Y2ScGaN4 in R-3m
functional: DFT-LDA
atomic volume: 12.0 Å3/atom

ZrWC2 in P-6m2
functional: DFT (r2SCAN)
bulk modulus: 302 GPa

D022 NbPd3, under +1.2% shear between [001] and [110]
functional: DFT (PBEsol)
electronic DOS in a window of about ±0.2 eV centered on the Fermi energy: 0.465 states/eV per atom
mean Fermi velocity ⟨v_F⟩: 4.590 10⁵ m/s
energy relative to the unstrained structure: 0.824 meV atom⁻¹
σ_shear: 1.475 GPa

berndtite (stannic sulfide) in P-3m1
functional: DFT-LDA
computed E_g: 1.04 eV
lab value: band gap 2.1 eV (n-type)